MnPd2 in Cmcm was studied in DFT-PBEsol (remark: not the ground state), where its cell volume per atom equals 14.4 A^3/atom.
Within hybrid DFT (HSE06), Ta<sub>6</sub>CrMo<sub>5</sub> in Immm is found to have a cell volume per atom of 16.2 A^3/atom.
Within DFT-PBEsol, Sn<sub>2</sub>BiScSe<sub>5</sub> in Cmc2<sub>1</sub> is found to have a cell volume per atom of 27.3 A^3/atom.
Sc<sub>2</sub>FeAlC in P4/mmm (at 6 GPa) was studied in DFT-PBEsol, where its cell volume per atom equals 14.1 A^3/atom.